r²SCAN run on ScPt2Ga4 [R-3m] finished: average volume per atom = 17 Å³/atom
r²SCAN+rVV10 run on Cu2Ni3S4 [#150] finished: E_form = -0.4 eV/atom
r²SCAN run on Mn2Pd2AlGe [#123] finished: density = 7.96 g/cm3, E_hull (compound itself excluded from the hull) = 49 meV per atom, atomization energy per atom = 4.19 eV/atom, density of states at the Fermi energy = 0.31 per eV per atom
r²SCAN run on GaTiN2 [P3m1] finished: density = 5.74 g/cm3, E_hull (compound itself excluded from the hull) = 65 meV per atom, atomization energy per atom = 5.51 eV/atom, density of states at the Fermi energy = 0.21 per eV per atom
HSE run on Cs2BaSnTe4 [I-42m] finished: calculated E_gap = 1.9 eV
r²SCAN+rVV10 run on VTe4 (100) [#124] finished: surface energy per unit area = 0.3 J m⁻²
r²SCAN+rVV10 run on (ClO2)Sc4Ge4OF27 [#1] finished: shear modulus of elasticity = 22 GPa, Young modulus = 54 GPa
r²SCAN+rVV10 run on PtSnF7 [C2/c] finished: E_form = -2.0 eV/atom
r²SCAN run on Ca3FeO4 [#47] finished: net magnetization = 0.0 Bohr magnetons per atom
r²SCAN run on beta-NaFeO2-type magnesium tin nitride (110) (remark: may be polar) finished: surface energy per unit area = 1.8 J m⁻²
r²SCAN run on Hf2Ta4W6Si [#166] finished: net magnetization = 0.0 Bohr magnetons per atom
r²SCAN run on tetragonal Nb5Ge3 finished: density = 8.50 g/cm3, E_hull (compound itself excluded from the hull) = 13 meV per atom, atomization energy per atom = 6.02 eV/atom, density of states at the Fermi energy = 0.45 per eV per atom; vs experiment: density 8.55 g/cm³ (W5Si3 type, X-ray density)
r²SCAN+U run on CuNi4O5 [#12] finished: average volume per atom = 9 Å³/atom
r²SCAN run on Co2IrSn [#216] finished: average volume per atom = 14 Å³/atom
r²SCAN run on Ti3MoMn6Al2 (10-12) [#156] finished: surface energy per unit area = 2.2 J m⁻²
r²SCAN run on ScFe4Si2 [Pnnm] finished: E_form = -0.4 eV/atom
HSE06+D3 run on MnTiTe2 [#60] finished: calculated E_gap = 1.2 eV
r²SCAN+rVV10 run on Li2HgSnTe4 (110) [#31] finished: surface energy per unit area = 0.3 J m⁻²
r²SCAN run on AgZrNS [#59] finished: average volume per atom = 18 Å³/atom
r²SCAN run on vanadium dioxyfluoride [#1] finished: density = 3.50 g/cm3, E_hull (compound itself excluded from the hull) = -1 meV per atom, atomization energy per atom = 5.45 eV/atom
PBEsol+DMFT at 600 K with U = 6 eV and a fixed double counting run on BaTi2Bi2 [I4/mmm], u: 6.0, double counting: fixed, bands: pbesol, kelvin: 600 finished: percentage of magnetic-ion-derived states at the poorer edge of the DMFT gap Eg, reported as 0 if Eg is zero or set by a wide band = 0.00 %
r²SCAN run on PrPt2 [#227] finished: Pt d DOS at EF = 0.15 per eV per Pt atom
r²SCAN+rVV10 run on Ga2SnTe [#122] finished: net magnetization = 0.0 Bohr magnetons per atom
r²SCAN run on NiTi2V2N3 [#143] finished: density = 6.20 g/cm3, E_hull (compound itself excluded from the hull) = 74 meV per atom, atomization energy per atom = 6.04 eV/atom, density of states at the Fermi energy = 0.56 per eV per atom
r²SCAN with spin-orbit coupling in second variation run on CrTeI [#11] finished: orbital magnetic moment of the most magnetic atom (r2SCAN) = 0.027 Bohr magnetons
r²SCAN+U run on Mg8VO9 [P-3m1] finished: density = 3.83 g/cm3, E_hull (compound itself excluded from the hull) = 0 meV per atom
PBEsol+DMFT at 600 K with a fixed double counting, paramagnetic run on TmFeRh2 [#225], double counting: fixed, bands: pbesol, kelvin: 600 (remark: 4f levels left out; 4f moments left out) finished: PM-state E_gap (DMFT) = 0.0 eV, largest screened local moment along one axis from paramagnetic DMFT = 2.98 Bohr magnetons, largest equal-time local moment along one axis in DMFT = 3.10 Bohr magnetons
r²SCAN run on Ni18AlO38 [#148] finished: average volume per atom = 10 Å³/atom
r²SCAN run on LiScP8 [P-1] finished: average volume per atom = 20 Å³/atom
r²SCAN run on calcium metaborate [#60] finished: net magnetization = 0.0 Bohr magnetons per atom
r²SCAN run on needle-like strontium hafnium selenide finished: ε_elec from r2SCAN = 7.54
r²SCAN+rVV10 run on SmAlSF4 [#63] finished: E_form = -3.6 eV/atom